compound  space group  system  theory  result
CdMoTeO6  P-421m  Mo on Te's site  DD-RSH-CAM  charge-state transition level (+2/+1) referenced to the VBM 2.47 eV; charge-state transition level (+2/+1) under the CBM 2.76 eV; charge-state transition level (+1/0) referenced to the VBM 3.07 eV; charge-state transition level (+1/0) under the CBM 2.16 eV; charge-state transition level (0/-1) referenced to the VBM 3.67 eV; charge-state transition level (0/-1) under the CBM 1.56 eV
chalcopyrite BeGeAs2  -  substitutional Sb on the Ge site  r2SCAN with HSE06 band edges  charge-state transition level (+1/0) referenced to the VBM 1.08 eV; charge-state transition level (+1/0) under the CBM 0.21 eV
magnesium germanium nitride  Cm, #8  H at an interstitial site  r2SCAN with HSE06 band edges  charge-state transition level (+1/-1) referenced to the VBM 2.40 eV; charge-state transition level (+1/-1) under the CBM 0.36 eV
LiTaO2  P63/mmc  interstitial H  DD-RSH-CAM  charge-state transition level (+1/-1) referenced to the VBM 1.93 eV; charge-state transition level (+1/-1) under the CBM 1.02 eV